At the PBEsol on HSE06 geometries level, Ga on As's site next to a vacancy of As in zinc-blende GaAs in F-43m (charge +2, spin 1/2, about Cs symmetry, nucleus: As with 4 Ga at 2.39 to 2.47 Å, 3.98 Å from the atom with the most spin, mean of 2 alike) (remark: probably depends on the cell's size; the isotropic part lacks core polarization; in a test radical the isotropic part was over 25% off the all-electron value) shows a ⁷⁵As isotropic hyperfine coupling constant a$_{iso}$ of 6.20 MHz and a ⁷⁵As anisotropic hyperfine constant b (A∥ = a + 2b) of 5.33 MHz. At the r2SCAN-D4//ωB97X-D3(BJ) level, the gas-phase dissociative ionization e⁻ + Ni(OH)(hfac) → Ni(OH)⁺ + hfac + 2 e⁻ (hfac: hexafluoroacetylacetonato) (remark: not checked against measurements) shows a reaction threshold energy from thermochemistry at 0 K of 12.92 eV. According to HSE, interstitial H near the interface of ZrO2/SiO2 on Si(001) (6.5 Å into the Si from interface 1, the upper (001) face of Si against SiO2, bonded to 2 Si at charge +1, bonded to 1 Si at charge -1, Fermi level at the VBM of Si, against H2 molecules) (remark: one site in one model; its depth differs with its charge; not checked against measurements) has a defect formation energy in charge state -1 of 2.41 eV. According to harmonic transition-state theory on RPBE//rev-vdW-DF2, the reaction Al(C2H5)(hfac)* → Al(C2H5)* + hfac* on Al/Cu-terminated η2-CuAl(001) (axes b < c < a) (hfac: hexafluoroacetylacetonate) (remark: only an estimate, as no saddle converged; further bonds break past the saddle) has a log10(k$_{1}$/s⁻¹), forward step, T = 200 °C of -5.0, a log10(k$_{1}$/s⁻¹), forward step, T = 300 °C of -1.7, a log10(k$_{1}$/s⁻¹), forward step, T = 400 °C of 0.7 and a log10(k$_{rev}$/s⁻¹) at 300 °C, per site at unit coverages of 4.5. At the rev-vdW-DF2 level, CH$_{3}$CH(CH$_{3}$)OH* dissociation to CH$_{3}$CH(CH$_{3}$)O* + H* on Cl/Rh(111) with 6.0 Cl atoms/nm² (slab area 1.01 × 10⁻¹⁴ cm² per cell) shows a stretched O-H bond length in the TS geometry (bond breaking) of 1.56 Å, an absolute value of the transition-state imaginary frequency, frozen slab of 871 cm^-1, a net Bader charge of the adsorbate at the transition state of -0.24 e and a ZPE difference between transition state and initial state of -0.21 eV. At the r²SCAN level, CdTe (cadmium telluride) in F-43m, cubic (fully relaxed (001)[110] shear deformation) shows a shear stress based on instantaneous area at a shear strain γ of 36.8% of 4.57 GPa and a shear stress based on instantaneous area at a shear strain γ of 38.5% of 3.59 GPa. At the r²SCAN level, an In atom (bonded to 5 O; to 6 O without the defect; 2.62 Å from the defect) at an O vacancy holding one H (charge +1; as H on metal; the missing O was bonded to 4 In; nearest metals In at 2.1 Å, In at 2.2 Å, In at 2.6 Å, In at 2.6 Å and In at 3.7 Å) in amorphous In-Ga-Zn-O (In:Ga:Zn = 3:1:1) (remark: not checked against measurements; a learned potential made the glass; without the cell's charged background, about 0.2 eV higher per unit of positive charge; with the core hole its sign may differ) shows an In 1s XPS binding energy shift (initial-state approximation) referenced to the mean of all In sites in the defect-free film of 0.29 eV and an initial-state ΔBE(In 1s) vs. the same atom without the defect of 0.35 eV. At the DD-PBE0 on HSE06 geometries level, Si on Hf's site next to interstitial O in HfZrO4 in Pc (polar orthorhombic phase, Hf and Zr in alternate (001) planes, charge +1, spin 1/2, about C1 symmetry, nucleus: O with 2 Zr at 2.11 to 2.29 Å and 2 Hf at 2.16 to 2.27 Å, 3.51 Å from the atom with the most spin) (remark: this charge is never the stable one) shows an isotropic ¹⁷O HFCC of -6.96 MHz, an axial component of the ¹⁷O hyperfine tensor, (A∥ − A$_{iso}$)/2 of -4.80 MHz, a nuclear quadrupole coupling constant of ¹⁷O of -1.44 MHz and an atomic spin population (Voronoi partitioning) of 0.027 electrons.